DFT results

crystal  case  functional  remark  quadrupole interaction constant C_Q of the ⁷¹Ga nucleus [MHz]  quadrupolar asymmetry parameter ηQ
low-density amorphous structure of InGaZnO4 at 4.75 grams per cubic centimetre  Ga atom (neighbours O at 1.85, 1.91 and 1.96 Å; H at 1.54 Å; nearest metal Zn at 3.19 Å; 1.54 Å from the defect) at interstitial H (charge -1; as H on metal; nearest metals Ga at 1.5 Å, Ga at 3.6 Å, Ga at 3.6 Å and Zn at 3.9 Å)  HSE06 on r²SCAN geometries  such values missed their lab check; a learned potential made the glass; usually not the lowest form at this charge  -32.8  0.34